Simulation summary

At the r²SCAN-D4//ωB97X-D3(BJ) level, the gas-phase dissociative ionization e⁻ + SbOF → SbO⁺ + F + 2 e⁻ (remark: not checked against measurements) shows a thermodynamic threshold (T = 0 K) of 12.91 eV.
At the ωB97M-V//ωB97X-D3(BJ) level, dissociative ionization of gas-phase MoClBr4 by electron impact to give MoBr4⁺ + Cl + 2e⁻ (remark: not checked against measurements) shows a thermodynamic threshold (T = 0 K) of 10.30 eV.
At the CCSD(T)//ωB97X-D3(BJ) level, H⁻ formation from gaseous SnH(OH)2 by electron-induced ion-pair dissociation, leaving Sn(OH)2⁺ (remark: not checked against measurements) shows a thermodynamic threshold (T = 0 K) of 9.71 eV.
According to PBE0-D3(BJ)//ωB97X-D3(BJ), Te⁻ formation from gaseous Te(NH2) by electron attachment with loss of neutral NH2 (remark: not checked against measurements) has a thermodynamic threshold (T = 0 K) of 0.35 eV.
At the r²SCAN-D4//ωB97X-D3(BJ) level, the gas-phase dissociative electron attachment e⁻ + CFI3 → CI3⁻ + F (remark: not checked against measurements) shows a thermodynamic threshold (T = 0 K) of 1.71 eV.
According to r²SCAN-D4//ωB97X-D3(BJ), the gas-phase dissociative ionization e⁻ + AuMe(NH3) → AuMe⁺ + NH3 + 2 e⁻ (remark: not checked against measurements) has a thermodynamic threshold (T = 0 K) of 10.73 eV.
At the ωB97M-V//ωB97X-D3(BJ) level, the gas-phase dissociative ionization e⁻ + Ni(iPr-amd) → Ni + iPr-amd⁺ (rearranged) + 2 e⁻ (iPr-amd: N,N'-diisopropylacetamidinato) (remark: not checked against measurements) shows a thermodynamic threshold (T = 0 K) of 8.81 eV.
At the PBE0-D3(BJ)//ωB97X-D3(BJ) level, the gas-phase ion-pair formation e⁻ + MoCpF → MoCp⁺ + F⁻ + e⁻ (remark: not checked against measurements) shows a thermodynamic threshold (T = 0 K) of 8.95 eV.
At the r²SCAN-D4//ωB97X-D3(BJ) level, I⁻ formation from gaseous SiH2FI by electron-induced ion-pair dissociation, leaving SiH2F⁺ (remark: not checked against measurements) shows a thermodynamic threshold (T = 0 K) of 8.47 eV.
According to B2GP-PLYP-D3(BJ)//ωB97X-D3(BJ), the gas-phase EI fragmentation pathway Si(SiH3)F3 + e⁻ → [SiF3]⁺ + SiH3 + 2e⁻ (remark: not checked against measurements) has a thermodynamic threshold (T = 0 K) of 12.60 eV.
According to B2GP-PLYP-D3(BJ)//ωB97X-D3(BJ), the gas-phase ion-pair formation e⁻ + SiH3(OtBu) → SiH2(OtBu)⁺ + H⁻ + e⁻ (remark: not checked against measurements) has a thermodynamic threshold (T = 0 K) of 9.89 eV.
At the B2GP-PLYP-D3(BJ)//ωB97X-D3(BJ) level, the gas-phase dissociative ionization e⁻ + SnCl(OH)2 → Sn(OH)2 + Cl⁺ + 2 e⁻ (remark: not checked against measurements) shows a thermodynamic threshold (T = 0 K) of 14.60 eV.
According to PBE0-D3(BJ)//ωB97X-D3(BJ), the gas-phase EI fragmentation W(NH3) + e⁻ → [NH3]⁺ + W + 2e⁻ (remark: not checked against measurements; a ground state's spin is unsure) has a thermodynamic threshold (T = 0 K) of 10.78 eV.
At the r²SCAN-D4//ωB97X-D3(BJ) level, the gas-phase dissociative electron attachment e⁻ + Ni(CO)2(NCMe) → Ni(CO)2⁻ + MeCN (NCMe: acetonitrile) (remark: not checked against measurements; the double hybrid and the other functionals disagree) shows a thermodynamic threshold (T = 0 K) of 0.46 eV.
According to r²SCAN-D4//ωB97X-D3(BJ), the gas-phase dissociative electron attachment e⁻ + Nb(NtBu)(OH)2 → Nb(NtBu)(OH)⁻ + OH (remark: not checked against measurements; a ground state's spin is unsure) has a thermodynamic threshold (T = 0 K) of 4.42 eV.
At the CCSD(T)//ωB97X-D3(BJ) level, the dissociative attachment process e + SeOBr2 → Br⁻ + SeOBr in the gas phase (remark: not checked against measurements) shows a thermodynamic threshold (T = 0 K) of -1.60 eV.
According to CCSD(T)//ωB97X-D3(BJ), the gas-phase dissociative electron attachment e⁻ + BMe2(iPr) → BMe2⁻ + iPr (remark: not checked against measurements) has a thermodynamic threshold (T = 0 K) of 3.95 eV.
According to r²SCAN-D4//ωB97X-D3(BJ), the gas-phase dissociative ionization e⁻ + SiCl2(NEt2) → SiCl(NEt2)⁺ + Cl + 2 e⁻ (remark: not checked against measurements) has a thermodynamic threshold (T = 0 K) of 11.00 eV.
At the r²SCAN-D4//ωB97X-D3(BJ) level, the gas-phase dissociative ionization e⁻ + SnCl2(NH2)2 → SnCl(NH2)2⁺ + Cl + 2 e⁻ (remark: not checked against measurements) shows a thermodynamic threshold (T = 0 K) of 11.12 eV.
According to B2GP-PLYP-D3(BJ)//ωB97X-D3(BJ), dissociative ionization of gas-phase BF(OH)2 by electron impact to give B(OH)2⁺ + F + 2e⁻ (remark: not checked against measurements) has a thermodynamic threshold (T = 0 K) of 13.91 eV.
According to ωB97M-V//ωB97X-D3(BJ), dissociative ionization of gas-phase SbBr3 by electron impact to give SbBr2⁺ + Br + 2e⁻ (remark: not checked against measurements) has a thermodynamic threshold (T = 0 K) of 10.78 eV.
At the B2GP-PLYP-D3(BJ)//ωB97X-D3(BJ) level, the gas-phase EI fragmentation pathway FeF2(CO)4 + e⁻ → [FeF2(CO)3]⁺ + CO + 2e⁻ (remark: not checked against measurements; a ground state's spin is unsure) shows a thermodynamic threshold (T = 0 K) of 8.80 eV.
At the ωB97M-V//ωB97X-D3(BJ) level, the gas-phase ion-pair formation e⁻ + GeMe2Cl → GeMe2⁺ + Cl⁻ + e⁻ (remark: not checked against measurements) shows a thermodynamic threshold (T = 0 K) of 7.36 eV.
At the r²SCAN-D4//ωB97X-D3(BJ) level, the dissociative attachment process e + MoH6 → H⁻ + MoH5 in the gas phase (remark: not checked against measurements) shows a thermodynamic threshold (T = 0 K) of 1.86 eV.